Within PW91, Cs4BiTaF12 in P-3m1 is found to have an E_form of -3.10 eV atom⁻¹.
Within rev-vdW-DF2, SnGeTe2 in Pmc21, #26 is found to have an E_form of -0.16 eV atom⁻¹.
NbSiC2 in P3m1, #156 was studied in DFT-PBE, where its E_form equals 0.01 eV atom⁻¹.
Within DFT-PBE, magnesium tantalate (MgTa2O6) in P42/mnm, #136 is found to have an E_form of -2.89 eV atom⁻¹.
Within DFT-PBE, MgZn2Te3 in P3m1, #156 is found to have an E_form of -0.58 eV atom⁻¹.
Within PBE+D3(BJ), Ga4GeS8 in C2/m, #12 is found to have an E_form of -0.57 eV atom⁻¹.
Within TPSS, Hf4CN3 in Cmmm, #65 (remark: doubtful: it includes the strain energy of another functional's geometry) is found to have an E_form of -1.71 eV atom⁻¹.
Within DFT-PBE, Fe12Co10ZnB6 in Fm-3m, #225 is found to have an E_form of -0.16 eV atom⁻¹.
Within LAK, Pd2GeSi in C222, #21 (remark: doubtful: it includes the strain energy of another functional's geometry) is found to have an E_form of -0.02 eV atom⁻¹.
A sheet of Cu2SeTe was studied in optB88-vdW, where its E_form equals 0.13 eV atom⁻¹.
Fe5Co2MnNi2 in P4/mmm, #123 was studied in DFT-PBEsol, where its E_form equals 0.07 eV atom⁻¹.
Within RPBE, Hf2Ta3WC6 in Cm, #8 (remark: doubtful: it includes the strain energy of another functional's geometry) is found to have an E_form of -0.62 eV atom⁻¹.
Ga7P4As2Sb in Cm, #8 was studied in DFT-r2SCAN (remark: doubtful: it includes the strain energy of another functional's geometry), where its E_form equals -0.43 eV atom⁻¹.
Within r2SCAN+rVV10, SnMoSe4 in P-3m1, #164 (remark: doubtful: it includes the strain energy of another functional's geometry) is found to have an E_form of -0.37 eV atom⁻¹.
TiMoN in R3m was studied in PET-OMAD-S (machine-learned potential), where its E_form equals -0.95 eV atom⁻¹.
Li3Cu5 in P3m1, #156 was studied in DFT-PBE, where its E_form equals 0.01 eV atom⁻¹.
MoNiB in Pnma, #62 was studied in DFT-PBE, where its E_form equals -0.40 eV atom⁻¹.
InGaAlN3 in P3m1 was studied in DFT-PBEsol, where its E_form equals -0.63 eV atom⁻¹.
Within DFT-PBE, Re2S3Se in P3m1, #156 (remark: doubtful: it includes the strain energy of another functional's geometry) is found to have an E_form of -0.24 eV atom⁻¹.
Within rev-vdW-DF2, MoCoNi2 in Pmmm, #47 (remark: not the ground state; doubtful: it includes the strain energy of another functional's geometry) is found to have an E_form of 0.04 eV atom⁻¹.
LiInPCl in P-6m2, #187 was studied in SevenNet-0 (machine-learned potential), where its E_form equals -0.51 eV atom⁻¹.
Within PET-MAD-S 1.6 (machine-learned potential), NbTiIr4 in F-43m, #216 is found to have an E_form of -0.36 eV atom⁻¹.
Within DFT (LDA), V2WMoS8 in P-6m2 (remark: doubtful: it includes the strain energy of another functional's geometry) is found to have an E_form of -1.06 eV atom⁻¹.
FeNiO3 in R-3, #148 was studied in DFT-PBE, where its E_form equals -1.01 eV atom⁻¹.